DFT results

A (110)-oriented surface of cubic C (space group Fd-3m, No. 227) (3.8 Å film, hydrogen-capped) was studied in MACE-MPA-0 (machine-learned potential), where its surface formation energy with respect to the bulk and H2 molecules equals -1.534 J m⁻².
The (11-20) surface of GeSi2 (space group P3m1) (5.8 Å film, hydrogen-capped) was studied in PET-MAD-S 1.6 (machine-learned potential), where its surface formation energy with respect to the bulk and H2 molecules equals 0.289 J m⁻².
A (100)-oriented surface of orthorhombic Si3GeSn2 (space group Imm2, No. 44) (8.2 Å film, hydrogen-capped) was studied in PBE (remark: doubtful: it includes the strain energy of another functional's geometry), where its surface formation energy with respect to the bulk and H2 molecules equals 0.229 J m⁻².
The (110) surface of 3C-SiC (space group F-43m) (10.8 Å film, hydrogen-capped) was studied in PBE (remark: doubtful: it includes the strain energy of another functional's geometry), where its surface formation energy with respect to the bulk and H2 molecules equals -0.073 J m⁻².
A (001)-oriented surface of α-Ge (17.3 Å film, hydrogen-capped) was studied in PET-OMat-S (machine-learned potential), where its surface formation energy with respect to the bulk and H2 molecules equals 0.476 J m⁻².
A (11-20)-oriented surface of trigonal Si3Ge2Sn (space group P3m1, No. 156) (6.0 Å film, hydrogen-capped) was studied in PBEsol, where its surface formation energy with respect to the bulk and H2 molecules equals 0.209 J m⁻².
A (001)-oriented surface of α-Sn (space group Fd-3m, No. 227) (10.0 Å film, hydrogen-capped) was studied in PBE, where its surface formation energy with respect to the bulk and H2 molecules equals 0.643 J m⁻².
Within RPBE, the (11-20) surface of Sn2GeSi (space group R3m) (6.4 Å film, hydrogen-capped) is found to have a surface formation energy with respect to the bulk and H2 molecules of 0.227 J m⁻².
Within PBEsol, a (11-20)-oriented surface of trigonal SnGeSi (space group P3m1, No. 156) (6.2 Å film, hydrogen-capped) is found to have a surface formation energy with respect to the bulk and H2 molecules of 0.262 J m⁻².
Within PBEsol, a (110)-oriented surface of zinc blende SnC (3.6 Å film, hydrogen-capped) is found to have a surface formation energy with respect to the bulk and H2 molecules of -0.236 J m⁻².
A (11-20)-oriented surface of rhombohedral ordered Si0.5Ge0.5 (space group R-3m, No. 166) (7.9 Å film, hydrogen-capped) was studied in PBEsol, where its surface formation energy with respect to the bulk and H2 molecules equals 0.249 J m⁻².
A (11-20)-oriented surface of trigonal SnSi2 (space group P3m1, No. 156) (6.2 Å film, hydrogen-capped) was studied in r2SCAN+D3(BJ) (remark: doubtful: it includes the strain energy of another functional's geometry), where its surface formation energy with respect to the bulk and H2 molecules equals 0.257 J m⁻².
A (001)-oriented surface of diamond cubic Si (9.6 Å film, hydrogen-capped) was studied in PET-OMat-S (machine-learned potential), where its surface formation energy with respect to the bulk and H2 molecules equals 0.384 J m⁻².
The (11-20) surface of SnGeSi4 (space group P3m1) (8.1 Å film, hydrogen-capped) was studied in SCAN (remark: doubtful: it includes the strain energy of another functional's geometry), where its surface formation energy with respect to the bulk and H2 molecules equals 0.112 J m⁻².
Within LDA, a (11-20)-oriented surface of trigonal ordered Sn0.25Si0.25Ge0.5 (space group P3m1, No. 156) (8.2 Å film, hydrogen-capped) is found to have a surface formation energy with respect to the bulk and H2 molecules of 0.247 J m⁻².
A (010)-oriented surface of monoclinic Sn2SiGe3 (space group Cm, No. 8) (4.2 Å film, hydrogen-capped) was studied in SevenNet-l3i5 (machine-learned potential), where its surface formation energy with respect to the bulk and H2 molecules equals 0.500 J m⁻².
Within LDA, a (10-10)-oriented surface of hexagonal ordered Sn0.5Ge0.5 (space group P63mc, No. 186) (7.4 Å film, hydrogen-capped) is found to have a surface formation energy with respect to the bulk and H2 molecules of 0.339 J m⁻².
Within PBE, a (11-20)-oriented surface of trigonal SnSi2Ge3 (space group P3m1, No. 156) (6.2 Å film, hydrogen-capped) is found to have a surface formation energy with respect to the bulk and H2 molecules of 0.210 J m⁻².
A (001)-oriented surface of orthorhombic Ge2Si (space group Cmcm, No. 63) (13.1 Å film, hydrogen-capped) was studied in PBE, where its surface formation energy with respect to the bulk and H2 molecules equals 0.238 J m⁻².
A (100)-oriented surface of orthorhombic ordered Ge0.25Si0.75 (space group Pmn21, No. 31) (11.6 Å film, hydrogen-capped) was studied in PBEsol, where its surface formation energy with respect to the bulk and H2 molecules equals 0.217 J m⁻².
A (11-20)-oriented surface of trigonal SnSi5 (space group P3m1, No. 156) (5.9 Å film, hydrogen-capped) was studied in PBE (remark: doubtful: it includes the strain energy of another functional's geometry), where its surface formation energy with respect to the bulk and H2 molecules equals 0.087 J m⁻².
The (11-20) surface of Si2GeSn (space group P3m1) (6.1 Å film, hydrogen-capped) was studied in PET-OMAD-S (machine-learned potential), where its surface formation energy with respect to the bulk and H2 molecules equals 0.209 J m⁻².
Within revPBE, a (11-20)-oriented surface of trigonal ordered Ge0.75Si0.25 (space group P3m1, No. 156) (12.0 Å film, hydrogen-capped) (remark: doubtful: it includes the strain energy of another functional's geometry) is found to have a surface formation energy with respect to the bulk and H2 molecules of 0.189 J m⁻².
A (11-20)-oriented surface of trigonal Ge5Si (space group P3m1, No. 156) (6.1 Å film, hydrogen-capped) was studied in PBE, where its surface formation energy with respect to the bulk and H2 molecules equals 0.294 J m⁻².